Simulation summary

Calculations on a sheet of TiSnTeS3 with DFT (PBEsol) (remark: doubtful) yield a work function φ of 5.62 eV.

With DFT-LDA, we obtain for Mo4IrRhCu2 (P4/mmm) (-3% biaxial strain in the (001) plane) an electronic density of states near the Fermi level (within about 0.2 eV) of 0.982 states/eV per atom.

With r²SCAN+D3(BJ), we obtain for AgCN (R3m) (+0.5% biaxial strain in the (11-20) plane) (remark: doubtful: it relaxed to a cell whose proportions differ from the given one's by over 8%) a directional harmonic mean hole mass ⟨1/m_h*⟩⁻¹ of 1.375 m0, an E(ε) − E(0) of 0.493 meV/atom and a mean in-plane normal stress in the tension-positive convention of 1.084 GPa.

With HSE06 hybrid DFT, we obtain for MoW2Se3Te3 (No. 156) an electronic density of states near the Fermi level (within about 0.2 eV) of 0.218 states/eV per atom.

With r2SCAN meta-GGA, we obtain for Sc2O3 (R-3c) a ΔH_f of -3.84 eV/atom. In the lab, Sc2O3 (Ia-3) shows a formation enthalpy of -1906.7 kJ/mol, or -3.9523 eV/atom (298 K).

With CHGNet 0.3.0 (machine-learned potential), we obtain for LuGa2Al4P7 (Imm2) an average volume per atom of 21.8 Å³ per atom.

With DFT (PBEsol), we obtain for MgAgCd2Te4 (Ama2) an average volume per atom of 32.9 Å³ per atom.

Calculations on TiRh6Ga (P4/mmm) with r2SCAN meta-GGA yield an average volume per atom of 13.9 Å³ per atom.